Simulation summary

compound	space group	theory	result
Rh<sub>2</sub>Y<sub>3</sub>B<sub>2</sub>N<sub>3</sub>	I4/mmm, tetragonal	DFT-r2SCAN	density of electronic states at ε<sub>F</sub> 0.26 per eV per atom
C<sub>14</sub>H<sub>26</sub>Cl<sub>4</sub>Hg<sub>2</sub>N<sub>2</sub>O<sub>4</sub>P<sub>2</sub>S<sub>2</sub>	P-1, triclinic	r2SCAN+SOC	VB spin splitting 0.00 meV; k-linear spin-splitting coefficient of the valence band 0.00 eV Å; spin-splitting energy ΔE (CB) 0.00 meV; conduction-band spin-splitting coefficient α 0.00 eV Å
CuPt<sub>2</sub>Ti	Pmmn, orthorhombic	DFT-r2SCAN	ħω_p 4.65 eV; root-mean-square Fermi velocity 5.39 ×10⁵ m/s; product of electrical resistivity ρ and carrier mean free path λ 13.3 ×10⁻¹⁶ Ω m²; minimum plasma frequency 3.33 eV; largest principal plasma frequency 5.54 eV; resistivity scaling figure of merit ρλ for the best axis 9.86 ×10⁻¹⁶ Ω m²
palladium(II) hexafluoroantimonate	P-1, triclinic	r2SCAN+rVV10	mean Bader effective charge Q<sub>B</sub> of Pd 1.28 e; mean Bader effective charge Q<sub>B</sub> of Sb 3.38 e; mean Bader effective charge Q<sub>B</sub> of F -0.67 e